Within r2SCAN+rVV10, amorphous arsenic-selenium (36 at.% As and 64 at.% Se) (remark: a learned potential made the glass; its conductivities tend to be high) is found to have a Cahill-Pohl minimum thermal conductivity at 300 K of 0.25 W m⁻¹ K⁻¹, a high-temperature minimum thermal conductivity (Cahill model) of 0.25 W m⁻¹ K⁻¹, a longitudinal sound velocity of 2.10 km s⁻¹ and a S-wave velocity of 1.09 km s⁻¹. amorphous Si24.9Al8.8Ba4.6O50N11.7 was studied in r2SCAN+rVV10 (remark: a learned potential made the glass), where its Cahill-Pohl minimum thermal conductivity at 300 K equals 1.1 W m⁻¹ K⁻¹, its high-temperature minimum thermal conductivity (Cahill model) equals 1.2 W m⁻¹ K⁻¹, its longitudinal sound velocity equals 5.95 km s⁻¹ and its S-wave velocity equals 3.36 km s⁻¹. Within r2SCAN+rVV10, amorphous Sn21.2Zn7.4Ga5.2Al3.4O62.8 (remark: a learned potential made the glass) is found to have a Cahill-Pohl minimum thermal conductivity at 300 K of 1.0 W m⁻¹ K⁻¹, a high-temperature minimum thermal conductivity (Cahill model) of 1.1 W m⁻¹ K⁻¹, a longitudinal sound velocity of 5.44 km s⁻¹ and a S-wave velocity of 2.79 km s⁻¹. Within r2SCAN+rVV10, amorphous germanium-antimony-selenium-sulfur (29 at.% Ge, 12 at.% Sb, 37 at.% Se and 22 at.% S) (remark: a learned potential made the glass; its conductivities tend to be high) is found to have a Cahill-Pohl minimum thermal conductivity at 300 K of 0.32 W m⁻¹ K⁻¹, a high-temperature minimum thermal conductivity (Cahill model) of 0.33 W m⁻¹ K⁻¹, a longitudinal sound velocity of 2.60 km s⁻¹ and a S-wave velocity of 1.43 km s⁻¹. Within r2SCAN+rVV10, amorphous Ta15Bi6.1Hf5.7Ti5.1O68.2 (remark: a learned potential made the glass) is found to have a Cahill-Pohl minimum thermal conductivity at 300 K of 0.77 W m⁻¹ K⁻¹, a high-temperature minimum thermal conductivity (Cahill model) of 0.82 W m⁻¹ K⁻¹, a longitudinal sound velocity of 4.03 km s⁻¹ and a S-wave velocity of 2.22 km s⁻¹. amorphous Ga74Al26 oxide was studied in r2SCAN+rVV10 (remark: a learned potential made the glass), where its Cahill-Pohl minimum thermal conductivity at 300 K equals 1.2 W m⁻¹ K⁻¹, its high-temperature minimum thermal conductivity (Cahill model) equals 1.4 W m⁻¹ K⁻¹, its longitudinal sound velocity equals 6.13 km s⁻¹ and its S-wave velocity equals 3.24 km s⁻¹. Within r2SCAN+rVV10, amorphous germanium-antimony-selenium (19 at.% Ge, 25 at.% Sb and 56 at.% Se) (remark: a learned potential made the glass; its conductivities tend to be high) is found to have a Cahill-Pohl minimum thermal conductivity at 300 K of 0.28 W m⁻¹ K⁻¹, a high-temperature minimum thermal conductivity (Cahill model) of 0.28 W m⁻¹ K⁻¹, a longitudinal sound velocity of 2.31 km s⁻¹ and a S-wave velocity of 1.28 km s⁻¹. amorphous germanium-silicon-tellurium-selenium (27 at.% Ge, 24 at.% Si, 23 at.% Te and 26 at.% Se) was studied in r2SCAN+rVV10 (remark: a learned potential made the glass; its conductivities tend to be high), where its Cahill-Pohl minimum thermal conductivity at 300 K equals 0.36 W m⁻¹ K⁻¹, its high-temperature minimum thermal conductivity (Cahill model) equals 0.37 W m⁻¹ K⁻¹, its longitudinal sound velocity equals 2.97 km s⁻¹ and its S-wave velocity equals 1.66 km s⁻¹. amorphous Ta31Hf28Ti21Ge20 oxide was studied in r2SCAN+rVV10 (remark: a learned potential made the glass), where its Cahill-Pohl minimum thermal conductivity at 300 K equals 0.82 W m⁻¹ K⁻¹, its high-temperature minimum thermal conductivity (Cahill model) equals 0.89 W m⁻¹ K⁻¹, its longitudinal sound velocity equals 4.25 km s⁻¹ and its S-wave velocity equals 2.36 km s⁻¹. amorphous Bi61Al32Ta7 oxide was studied in r2SCAN+rVV10 (remark: a learned potential made the glass), where its Cahill-Pohl minimum thermal conductivity at 300 K equals 0.59 W m⁻¹ K⁻¹, its high-temperature minimum thermal conductivity (Cahill model) equals 0.62 W m⁻¹ K⁻¹, its longitudinal sound velocity equals 3.36 km s⁻¹ and its S-wave velocity equals 1.79 km s⁻¹. Within r2SCAN+rVV10, amorphous Si19.9Y9.4Zr5.6O65.1 (remark: a learned potential made the glass) is found to have a Cahill-Pohl minimum thermal conductivity at 300 K of 1.0 W m⁻¹ K⁻¹, a high-temperature minimum thermal conductivity (Cahill model) of 1.1 W m⁻¹ K⁻¹, a longitudinal sound velocity of 5.47 km s⁻¹ and a S-wave velocity of 3.06 km s⁻¹. Within r2SCAN+rVV10, amorphous Al54Hf32Ta14 oxide (remark: a learned potential made the glass) is found to have a Cahill-Pohl minimum thermal conductivity at 300 K of 1.1 W m⁻¹ K⁻¹, a high-temperature minimum thermal conductivity (Cahill model) of 1.2 W m⁻¹ K⁻¹, a longitudinal sound velocity of 5.50 km s⁻¹ and a S-wave velocity of 2.96 km s⁻¹. Within r2SCAN+rVV10, amorphous Hf15.7Si13.3La5.1O65.8 (remark: a learned potential made the glass) is found to have a Cahill-Pohl minimum thermal conductivity at 300 K of 0.85 W m⁻¹ K⁻¹, a high-temperature minimum thermal conductivity (Cahill model) of 0.93 W m⁻¹ K⁻¹, a longitudinal sound velocity of 4.60 km s⁻¹ and a S-wave velocity of 2.46 km s⁻¹. Within r2SCAN+rVV10, amorphous SbTe9 (remark: a learned potential made the glass; its conductivities tend to be high) is found to have a Cahill-Pohl minimum thermal conductivity at 300 K of 0.22 W m⁻¹ K⁻¹, a high-temperature minimum thermal conductivity (Cahill model) of 0.23 W m⁻¹ K⁻¹, a longitudinal sound velocity of 2.15 km s⁻¹ and a S-wave velocity of 1.16 km s⁻¹. amorphous Hf15.2Si12.1Al7.3O65.5 was studied in r2SCAN+rVV10 (remark: a learned potential made the glass), where its Cahill-Pohl minimum thermal conductivity at 300 K equals 0.97 W m⁻¹ K⁻¹, its high-temperature minimum thermal conductivity (Cahill model) equals 1.1 W m⁻¹ K⁻¹, its longitudinal sound velocity equals 5.15 km s⁻¹ and its S-wave velocity equals 2.78 km s⁻¹. amorphous Si26.1Y8.7O65.2 was studied in r2SCAN+rVV10 (remark: a learned potential made the glass), where its Cahill-Pohl minimum thermal conductivity at 300 K equals 0.98 W m⁻¹ K⁻¹, its high-temperature minimum thermal conductivity (Cahill model) equals 1.1 W m⁻¹ K⁻¹, its longitudinal sound velocity equals 5.43 km s⁻¹ and its S-wave velocity equals 3.09 km s⁻¹. amorphous germanium-silicon-tellurium (26 at.% Ge, 23 at.% Si and 51 at.% Te) was studied in r2SCAN+rVV10 (remark: a learned potential made the glass; its conductivities tend to be high), where its Cahill-Pohl minimum thermal conductivity at 300 K equals 0.30 W m⁻¹ K⁻¹, its high-temperature minimum thermal conductivity (Cahill model) equals 0.31 W m⁻¹ K⁻¹, its longitudinal sound velocity equals 2.64 km s⁻¹ and its S-wave velocity equals 1.47 km s⁻¹. amorphous Al21Ti10.7Hf5.2O63.2 was studied in r2SCAN+rVV10 (remark: a learned potential made the glass), where its Cahill-Pohl minimum thermal conductivity at 300 K equals 1.3 W m⁻¹ K⁻¹, its high-temperature minimum thermal conductivity (Cahill model) equals 1.5 W m⁻¹ K⁻¹, its longitudinal sound velocity equals 6.53 km s⁻¹ and its S-wave velocity equals 3.58 km s⁻¹. Within r2SCAN+rVV10, amorphous Si:H (79 at.% Si and 21 at.% H, density 2.191 g/cm³) (remark: a learned potential made the glass) is found to have a Cahill-Pohl minimum thermal conductivity at 300 K of 1.1 W m⁻¹ K⁻¹, a high-temperature minimum thermal conductivity (Cahill model) of 1.3 W m⁻¹ K⁻¹, a longitudinal sound velocity of 7.35 km s⁻¹ and a S-wave velocity of 4.14 km s⁻¹. Within r2SCAN+rVV10, amorphous In29.1Zn13.7O57.3 (remark: a learned potential made the glass) is found to have a Cahill-Pohl minimum thermal conductivity at 300 K of 0.90 W m⁻¹ K⁻¹, a high-temperature minimum thermal conductivity (Cahill model) of 1.0 W m⁻¹ K⁻¹, a longitudinal sound velocity of 5.00 km s⁻¹ and a S-wave velocity of 2.47 km s⁻¹. Within r2SCAN+rVV10, amorphous Zr55Y45 oxide (remark: a learned potential made the glass) is found to have a Cahill-Pohl minimum thermal conductivity at 300 K of 1.0 W m⁻¹ K⁻¹, a high-temperature minimum thermal conductivity (Cahill model) of 1.2 W m⁻¹ K⁻¹, a longitudinal sound velocity of 5.81 km s⁻¹ and a S-wave velocity of 3.10 km s⁻¹. Within r2SCAN+rVV10, amorphous Ta18.3Sc14.4O67.3 (remark: a learned potential made the glass) is found to have a Cahill-Pohl minimum thermal conductivity at 300 K of 0.93 W m⁻¹ K⁻¹, a high-temperature minimum thermal conductivity (Cahill model) of 1.0 W m⁻¹ K⁻¹, a longitudinal sound velocity of 4.94 km s⁻¹ and a S-wave velocity of 2.59 km s⁻¹. amorphous germanium-sulfur (46 at.% Ge and 54 at.% S) was studied in r2SCAN+rVV10 (remark: a learned potential made the glass; its conductivities tend to be high), where its Cahill-Pohl minimum thermal conductivity at 300 K equals 0.46 W m⁻¹ K⁻¹, its high-temperature minimum thermal conductivity (Cahill model) equals 0.47 W m⁻¹ K⁻¹, its longitudinal sound velocity equals 3.35 km s⁻¹ and its S-wave velocity equals 1.88 km s⁻¹. amorphous Si35.3Al4.4O26.5N33.8 was studied in r2SCAN+rVV10 (remark: a learned potential made the glass), where its Cahill-Pohl minimum thermal conductivity at 300 K equals 1.5 W m⁻¹ K⁻¹, its high-temperature minimum thermal conductivity (Cahill model) equals 2.0 W m⁻¹ K⁻¹, its longitudinal sound velocity equals 8.68 km s⁻¹ and its S-wave velocity equals 5.02 km s⁻¹.